Relaxed structures from a DFT study of interstitial F at the Ga core of the perfect 60° dislocation in GaAs (F-43m)

They can include metastable forms and reference structures, such as a clean host or a free molecule. Learned potentials proposed many of the starting structures, and made any amorphous part.

The defect in the dipole's cell (As288FGa288, charge -1), relaxed in r2SCAN:
577
Lattice="18.9511 -19.7375 -0.8986 22.6495 19.7375 0.508 0 0 16.0337" pbc="T T T"
As 24.832 -0.418 -0.244
As 22.999 -3.703 0.005
Ga 18.328 -2.876 -0.005
Ga 25.301 -2.858 -0.001
Ga 23.171 -6.165 0.137
As 16.094 -3.751 0.086
As 30.325 -3.416 0.133
As 20.689 -16.848 0.228
Ga 23.06 -16.018 0.218
As 23.208 -13.552 0.243
As 25.612 -10.27 0.229
Ga 20.929 -9.447 0.224
As 20.866 -6.988 0.163
As 27.953 -6.914 0.193
Ga 16.261 -6.19 0.227
Ga 30.293 -5.97 0.245
Ga 16.158 -16.022 0.276
As 16.291 -13.57 0.339
Ga 25.569 -12.76 0.253
Ga 18.594 -12.732 0.273
As 18.626 -10.278 0.272
Ga 27.956 -9.431 0.263
Ga 14.065 -9.474 0.397
As 14.006 -7.054 0.397
Ga 11.642 -3.021 0.419
As 11.142 -0.645 0.383
As 11.782 -10.282 0.524
Ga 32.887 -2.736 0.453
Ga 9.47 -6.373 0.628
As 7.16 -7.06 0.734
As 9.467 -3.989 0.749
As 40.527 -0.439 0.712
As 33.626 -0.331 0.691
Ga 36.037 0.45 0.716
Ga 5.176 -2.857 0.885
As 36.496 2.883 0.85
Ga 32.141 3.956 1.04
Ga 34.445 7.052 0.978
As 5.731 -0.443 1.081
Ga 8.151 0.332 1.069
Ga 1.273 0.452 1.075
As 8.838 2.744 1.141
As 32.137 6.349 1.068
As 29.905 3.121 1.216
As 11.322 6.004 1.248
Ga 29.815 10.266 1.174
Ga 11.366 3.454 1.264
Ga 13.656 6.928 1.322
Ga 27.566 7.074 1.268
As 13.657 9.448 1.267
As 27.519 9.496 1.28
Ga 15.997 10.287 1.337
As 16.049 12.78 1.331
Ga 25.454 3.737 1.421
As 18.405 6.156 1.404
As 25.315 6.185 1.364
Ga 20.712 6.985 1.405
As 20.667 9.447 1.379
Ga 22.974 10.279 1.358
As 23.025 12.738 1.387
Ga 18.413 13.567 1.394
Ga 25.327 13.595 1.353
As 18.61 16.035 1.448
As 25.506 16.046 1.43
As 14.438 -0.543 1.54
As 16.252 2.838 1.458
As 23.213 2.864 1.509
Ga 18.556 3.69 1.487
Ga 21.001 16.871 1.47
As 21.36 -0.434 1.74
As 28.287 -0.351 1.731
Ga 16.665 0.389 1.661
Ga 23.623 0.421 1.714
As 19.51 -3.713 2.021
As 26.601 -3.647 2.042
Ga 21.784 -2.875 1.978
Ga 30.297 0.886 2.036
Ga 14.925 -2.927 2.071
Ga 28.952 -2.759 2.08
Ga 19.563 -16.014 2.233
Ga 22.052 -12.727 2.245
As 22.097 -10.263 2.23
Ga 24.427 -9.445 2.221
As 17.415 -7.011 2.23
As 24.386 -6.97 2.154
Ga 19.692 -6.166 2.158
Ga 26.713 -6.124 2.173
As 17.227 -16.871 2.272
As 19.723 -13.556 2.27
As 29.121 -10.311 2.287
Ga 17.482 -9.456 2.282
As 31.471 -6.877 2.286
Ga 15.185 -12.726 2.357
As 15.199 -10.292 2.383
Ga 12.863 -6.265 2.419
Ga 33.849 -6.113 2.44
As 12.745 -3.853 2.403
As 34.015 -3.629 2.482
Ga 10.634 -9.523 2.552
As 10.608 -7.124 2.607
Ga 36.455 -2.856 2.57
As 37.04 -0.434 2.719
Ga 39.412 0.429 2.697
Ga 32.618 0.726 2.721
Ga 6.072 -6.217 2.765
Ga 8.458 -3.097 2.796
As 6.157 -3.783 2.865
Ga 35.48 3.789 2.878
As 33.192 3.08 3.002
As 35.545 6.213 2.956
As 9.053 -0.73 3.095
As 2.326 -0.417 3.067
Ga 4.691 0.438 3.09
As 5.235 2.867 3.117
Ga 7.675 3.625 3.141
Ga 30.999 7.097 3.106
Ga 28.78 3.895 3.247
As 7.773 6.117 3.163
Ga 10.149 6.898 3.231
As 30.965 9.502 3.159
Ga 12.489 10.33 3.247
As 12.673 2.707 3.306
As 14.881 6.126 3.349
As 28.717 6.306 3.259
Ga 26.39 10.31 3.295
As 26.419 12.746 3.341
Ga 13.143 0.236 3.422
As 26.606 2.913 3.435
Ga 14.991 3.64 3.419
As 21.88 6.164 3.416
Ga 17.207 6.973 3.392
Ga 24.163 7.003 3.371
As 17.177 9.452 3.351
As 24.11 9.456 3.358
Ga 19.506 10.269 3.38
As 19.565 12.736 3.396
Ga 21.897 13.564 3.4
Ga 24.439 16.894 3.449
As 19.763 2.864 3.517
Ga 22.04 3.706 3.495
As 22.1 16.023 3.465
As 17.886 -0.443 3.708
Ga 20.144 0.414 3.696
Ga 27.065 0.496 3.696
As 24.831 -0.425 3.761
As 23.011 -3.702 4.008
Ga 18.324 -2.877 4
Ga 25.32 -2.862 4.005
Ga 23.177 -6.164 4.142
As 16.091 -3.754 4.092
As 20.673 -16.852 4.227
Ga 23.05 -16.02 4.221
As 23.203 -13.553 4.248
As 25.611 -10.269 4.236
Ga 20.928 -9.447 4.231
As 20.87 -6.988 4.169
As 27.955 -6.912 4.203
Ga 16.259 -6.194 4.233
As 30.338 -3.431 4.166
Ga 16.138 -16.03 4.289
As 16.283 -13.576 4.346
Ga 25.566 -12.759 4.259
Ga 18.586 -12.736 4.281
As 18.625 -10.281 4.279
Ga 27.957 -9.43 4.272
Ga 30.3 -5.982 4.262
Ga 14.063 -9.483 4.403
As 14.005 -7.061 4.403
Ga 11.641 -3.02 4.428
As 11.14 -0.644 4.393
As 11.781 -10.296 4.53
Ga 32.883 -2.733 4.482
Ga 9.468 -6.372 4.638
As 7.16 -7.063 4.745
As 40.485 -0.438 4.682
As 33.536 -0.318 4.703
Ga 35.947 0.446 4.712
As 9.468 -3.989 4.758
Ga 5.17 -2.859 4.894
As 36.478 2.873 4.863
Ga 34.44 7.033 4.985
As 5.734 -0.445 5.096
Ga 8.153 0.332 5.081
Ga 1.243 0.449 5.064
As 8.84 2.745 5.149
Ga 32.139 3.94 5.054
As 32.132 6.335 5.089
As 29.906 3.089 5.24
Ga 29.815 10.263 5.19
Ga 11.367 3.454 5.273
As 11.323 6.006 5.255
Ga 13.656 6.929 5.329
Ga 27.56 7.079 5.274
As 13.658 9.449 5.273
As 27.517 9.499 5.282
Ga 16.003 10.274 5.348
As 16.063 12.758 5.347
Ga 25.457 3.73 5.442
As 18.403 6.161 5.413
As 25.314 6.18 5.37
Ga 20.711 6.988 5.416
As 20.663 9.453 5.39
Ga 22.971 10.281 5.37
As 23.02 12.741 5.4
Ga 18.421 13.559 5.407
Ga 25.324 13.592 5.361
As 25.499 16.044 5.442
As 14.438 -0.544 5.545
As 16.253 2.838 5.465
As 23.21 2.864 5.512
Ga 18.555 3.693 5.497
As 18.628 16.023 5.468
Ga 21.005 16.867 5.481
As 21.34 -0.439 5.733
Ga 16.665 0.388 5.665
Ga 23.595 0.42 5.711
As 28.292 -0.36 5.753
As 19.507 -3.716 6.023
Ga 21.78 -2.879 5.978
As 26.596 -3.652 6.056
Ga 14.925 -2.929 6.078
Ga 28.946 -2.767 6.099
Ga 19.56 -16.015 6.237
As 22.095 -10.265 6.237
Ga 24.425 -9.448 6.229
As 17.412 -7.014 6.236
As 24.383 -6.974 6.162
Ga 19.689 -6.17 6.163
Ga 26.71 -6.129 6.184
Ga 30.298 0.866 6.15
As 17.228 -16.874 6.276
As 19.721 -13.558 6.277
Ga 22.05 -12.729 6.252
As 29.12 -10.315 6.295
Ga 17.478 -9.459 6.287
As 31.471 -6.888 6.3
Ga 15.179 -12.731 6.364
As 15.196 -10.296 6.39
Ga 12.862 -6.268 6.425
Ga 33.851 -6.13 6.444
As 12.744 -3.855 6.41
As 34.025 -3.656 6.484
Ga 10.632 -9.529 6.558
As 10.607 -7.129 6.613
Ga 36.458 -2.858 6.578
As 37.041 -0.435 6.687
Ga 39.404 0.428 6.681
Ga 6.072 -6.215 6.771
Ga 8.46 -3.096 6.804
Ga 32.624 0.688 6.795
As 6.159 -3.782 6.871
Ga 35.459 3.783 6.888
As 33.177 3.058 7.028
As 35.539 6.207 6.969
As 9.058 -0.73 7.104
As 2.296 -0.412 7.068
Ga 4.672 0.437 7.093
As 5.228 2.865 7.119
Ga 7.671 3.623 7.146
Ga 30.996 7.081 7.129
As 7.771 6.114 7.168
Ga 10.148 6.894 7.238
As 30.965 9.491 7.171
As 12.674 2.706 7.314
Ga 28.775 3.906 7.268
As 28.704 6.315 7.261
Ga 12.488 10.323 7.256
Ga 26.389 10.309 7.301
As 26.42 12.745 7.346
Ga 13.147 0.235 7.431
As 26.606 2.892 7.441
Ga 14.993 3.639 7.427
As 14.882 6.125 7.357
As 21.881 6.161 7.422
Ga 17.208 6.975 7.406
Ga 24.166 6.997 7.381
As 17.175 9.456 7.371
As 24.111 9.451 7.364
Ga 19.504 10.275 7.396
As 19.559 12.744 7.42
Ga 21.892 13.57 7.415
As 19.765 2.863 7.524
Ga 22.045 3.703 7.506
As 22.087 16.03 7.487
Ga 24.429 16.895 7.462
As 17.88 -0.445 7.713
As 24.766 -0.437 7.748
Ga 20.136 0.412 7.698
Ga 27.001 0.449 7.684
As 22.99 -3.714 8.011
Ga 18.325 -2.878 8.006
Ga 25.29 -2.87 8.007
Ga 23.165 -6.174 8.148
As 16.091 -3.754 8.099
As 20.677 -16.852 8.229
Ga 23.051 -16.022 8.225
As 25.608 -10.275 8.243
Ga 20.924 -9.452 8.238
As 20.86 -6.994 8.175
As 27.948 -6.922 8.213
Ga 16.259 -6.194 8.239
As 30.336 -3.443 8.169
Ga 16.152 -16.025 8.297
As 23.203 -13.556 8.253
Ga 25.565 -12.764 8.266
Ga 18.589 -12.735 8.289
As 18.621 -10.282 8.286
Ga 27.953 -9.438 8.28
Ga 30.291 -5.99 8.273
As 16.286 -13.574 8.352
Ga 14.061 -9.482 8.409
As 14.005 -7.06 8.41
Ga 11.643 -3.021 8.436
As 11.144 -0.645 8.403
As 11.78 -10.295 8.538
Ga 32.897 -2.775 8.482
Ga 9.47 -6.372 8.644
As 33.659 -0.402 8.687
As 40.455 -0.426 8.692
Ga 36.004 0.448 8.701
As 7.159 -7.057 8.751
As 9.469 -3.989 8.765
Ga 5.175 -2.859 8.9
As 36.497 2.874 8.86
Ga 34.431 7.035 8.994
As 5.73 -0.444 9.096
Ga 8.151 0.331 9.085
Ga 1.226 0.45 9.075
Ga 32.128 3.898 9.093
As 32.133 6.307 9.109
As 8.837 2.744 9.155
Ga 29.812 10.27 9.193
As 29.855 3.16 9.275
Ga 11.367 3.452 9.28
As 11.322 6.002 9.262
Ga 13.657 6.924 9.337
Ga 27.553 7.083 9.281
As 13.657 9.443 9.282
As 27.515 9.503 9.289
As 18.406 6.156 9.422
As 25.314 6.169 9.379
Ga 20.715 6.983 9.424
As 20.668 9.446 9.396
Ga 15.996 10.287 9.368
Ga 22.975 10.279 9.376
As 23.025 12.738 9.404
As 16.043 12.781 9.379
Ga 18.404 13.579 9.428
Ga 25.329 13.59 9.368
As 25.506 16.042 9.445
As 16.254 2.838 9.475
As 23.217 2.865 9.523
Ga 18.557 3.689 9.505
Ga 25.476 3.714 9.457
As 18.587 16.052 9.51
Ga 20.98 16.878 9.502
As 14.443 -0.543 9.557
As 21.32 -0.444 9.739
As 28.175 -0.412 9.692
Ga 16.671 0.388 9.677
Ga 23.568 0.417 9.712
As 19.503 -3.718 10.033
Ga 21.776 -2.882 9.988
Ga 28.87 -2.791 10.046
As 26.545 -3.686 10.054
Ga 14.928 -2.928 10.087
Ga 30.136 0.897 10.096
Ga 19.577 -16.014 10.241
As 22.089 -10.271 10.244
Ga 24.416 -9.463 10.236
As 17.41 -7.014 10.244
As 24.362 -6.993 10.168
Ga 19.687 -6.171 10.172
Ga 26.682 -6.157 10.188
As 17.248 -16.862 10.285
As 19.727 -13.555 10.284
Ga 22.052 -12.734 10.258
As 29.114 -10.325 10.304
Ga 17.478 -9.459 10.295
As 31.456 -6.905 10.31
Ga 15.178 -12.733 10.368
As 15.193 -10.296 10.396
Ga 12.866 -6.265 10.433
As 12.748 -3.853 10.419
Ga 33.822 -6.092 10.481
Ga 10.635 -9.522 10.564
As 10.61 -7.123 10.621
As 33.93 -3.595 10.578
Ga 36.397 -2.834 10.634
Ga 32.475 0.578 10.578
As 36.998 -0.399 10.749
Ga 39.396 0.435 10.708
Ga 6.073 -6.213 10.78
Ga 8.461 -3.096 10.812
As 6.16 -3.78 10.879
Ga 35.454 3.758 10.88
As 33.199 2.922 11.023
As 35.536 6.192 10.967
As 9.056 -0.729 11.111
As 2.304 -0.413 11.066
Ga 4.677 0.437 11.096
As 5.227 2.865 11.127
Ga 30.985 7.105 11.119
Ga 7.67 3.62 11.154
As 7.768 6.11 11.177
Ga 10.145 6.889 11.245
As 30.966 9.51 11.174
As 12.673 2.707 11.323
Ga 28.788 3.96 11.308
As 28.689 6.359 11.285
Ga 12.485 10.312 11.262
Ga 26.391 10.307 11.312
Ga 13.147 0.235 11.44
Ga 14.993 3.638 11.436
As 14.881 6.125 11.367
As 21.885 6.159 11.433
Ga 17.209 6.97 11.412
Ga 24.169 6.998 11.385
As 17.178 9.45 11.375
As 24.112 9.452 11.372
Ga 19.508 10.267 11.399
As 19.568 12.735 11.416
As 26.421 12.744 11.356
Ga 21.899 13.566 11.418
As 19.766 2.861 11.534
As 26.635 2.871 11.451
Ga 22.045 3.699 11.512
As 22.102 16.026 11.481
Ga 24.44 16.894 11.463
As 17.889 -0.444 11.73
Ga 20.149 0.411 11.719
Ga 26.946 0.39 11.66
As 24.708 -0.451 11.757
As 22.986 -3.718 12.025
Ga 18.327 -2.878 12.018
Ga 25.282 -2.871 12.021
As 16.093 -3.754 12.109
As 20.678 -16.851 12.242
Ga 23.05 -16.026 12.237
Ga 20.938 -9.437 12.248
As 20.865 -6.985 12.186
As 27.89 -6.982 12.222
Ga 16.261 -6.193 12.25
Ga 23.167 -6.173 12.16
As 30.149 -3.602 12.15
Ga 16.273 -15.907 12.305
As 23.196 -13.562 12.264
Ga 25.555 -12.778 12.277
Ga 18.631 -12.69 12.297
As 18.639 -10.251 12.296
As 25.588 -10.297 12.253
Ga 27.927 -9.476 12.289
Ga 30.21 -6.088 12.272
As 16.336 -13.488 12.364
Ga 14.064 -9.481 12.417
As 14.006 -7.059 12.419
Ga 11.644 -3.02 12.444
As 11.143 -0.644 12.41
As 11.783 -10.293 12.543
Ga 32.538 -2.824 12.522
Ga 29.958 0.807 12.582
Ga 9.471 -6.371 12.653
As 40.491 -0.431 12.692
As 7.16 -7.054 12.761
As 9.47 -3.988 12.774
As 32.079 -0.44 12.808
Ga 36.478 0.718 12.841
Ga 5.174 -2.857 12.909
As 36.637 3.105 12.883
Ga 32.148 3.927 12.993
Ga 34.439 7.036 12.99
As 5.728 -0.442 13.104
Ga 8.149 0.332 13.093
Ga 1.249 0.451 13.075
As 32.136 6.325 13.085
As 8.836 2.744 13.164
Ga 29.814 10.273 13.201
F 34.665 0.733 13.349
As 29.919 3.132 13.281
Ga 11.366 3.453 13.289
As 11.32 6.003 13.272
Ga 13.655 6.926 13.347
Ga 27.552 7.098 13.305
As 13.654 9.446 13.293
As 27.514 9.513 13.311
Ga 25.464 3.718 13.42
As 18.407 6.156 13.431
As 25.315 6.175 13.386
Ga 20.715 6.983 13.43
As 20.669 9.447 13.404
Ga 15.997 10.277 13.369
Ga 22.976 10.279 13.384
As 23.026 12.739 13.413
As 16.055 12.767 13.368
Ga 18.417 13.556 13.422
Ga 25.329 13.591 13.377
As 16.254 2.837 13.484
As 23.214 2.862 13.533
Ga 18.558 3.688 13.514
As 18.633 16.022 13.478
As 25.505 16.044 13.454
Ga 21.013 16.873 13.496
As 14.443 -0.543 13.566
As 28.194 -0.371 13.725
Ga 16.671 0.388 13.688
As 21.341 -0.438 13.772
Ga 23.597 0.417 13.752
As 19.507 -3.714 14.046
Ga 21.781 -2.878 14.002
As 26.556 -3.671 14.074
Ga 14.928 -2.928 14.096
Ga 28.877 -2.748 14.082
Ga 24.42 -9.456 14.25
As 24.367 -6.985 14.183
Ga 19.692 -6.166 14.184
Ga 26.688 -6.143 14.205
As 17.266 -16.856 14.299
Ga 19.589 -16.008 14.265
As 19.733 -13.55 14.296
Ga 22.058 -12.729 14.273
As 22.093 -10.266 14.256
As 29.117 -10.321 14.313
Ga 17.485 -9.449 14.309
As 17.415 -7.006 14.256
As 31.459 -6.889 14.31
Ga 15.193 -12.711 14.388
As 15.2 -10.28 14.411
Ga 12.865 -6.267 14.442
Ga 33.837 -6.088 14.448
As 12.747 -3.854 14.428
As 33.972 -3.585 14.451
Ga 10.635 -9.527 14.572
As 10.609 -7.127 14.629
Ga 36.453 -2.852 14.563
Ga 33.148 0.72 14.604
Ga 39.517 0.431 14.747
Ga 6.073 -6.212 14.79
Ga 8.46 -3.095 14.82
As 37.184 -0.46 14.793
As 6.159 -3.779 14.888
Ga 35.479 3.821 14.917
As 33.173 3.11 15.002
As 35.548 6.239 14.985
As 9.055 -0.729 15.119
As 2.304 -0.41 15.08
Ga 4.678 0.438 15.109
As 5.229 2.866 15.139
Ga 30.992 7.089 15.116
Ga 7.671 3.622 15.165
As 7.769 6.112 15.187
As 30.966 9.497 15.178
As 12.672 2.707 15.331
Ga 28.775 3.895 15.265
As 28.709 6.309 15.284
Ga 10.147 6.892 15.257
Ga 12.486 10.324 15.276
Ga 26.389 10.315 15.328
Ga 13.146 0.236 15.447
Ga 14.991 3.639 15.444
As 14.881 6.125 15.375
As 21.882 6.162 15.442
Ga 17.208 6.971 15.42
Ga 24.166 6.997 15.391
As 17.178 9.45 15.381
As 24.113 9.452 15.382
Ga 19.508 10.268 15.407
As 19.567 12.735 15.426
As 26.421 12.749 15.369
Ga 21.898 13.566 15.426
As 19.767 2.862 15.544
As 26.599 2.921 15.455
Ga 22.046 3.704 15.519
As 22.103 16.027 15.492
Ga 24.441 16.898 15.474
As 17.888 -0.442 15.742
Ga 20.147 0.412 15.734
Ga 27.066 0.509 15.687
